First-principles data

r²SCANh predicts that goslarite (ZnSO<sub>4</sub>·7H<sub>2</sub>O) has a formation energy from the elements of -1.19 eV atom⁻¹. Measurements on ZnSO4·7H2O (P212121) find a formation enthalpy of -3077.8 kJ/mol for ZnSO4(H2O)7 (298 K).
hybrid DFT (HSE06) predicts that L10 platinum manganese has a formation energy from the elements of -0.86 eV atom⁻¹.
optB86b-vdW gives LuCo3 (R-3m) a formation energy from the elements of -0.23 eV atom⁻¹.
HSE06+D3 gives beta-strontium cyanamide (R-3m) a formation energy from the elements of -0.93 eV atom⁻¹. Experimentally, SrCN2 (phase not stated) has a formation enthalpy of -72.5 kcal/mol (298 K).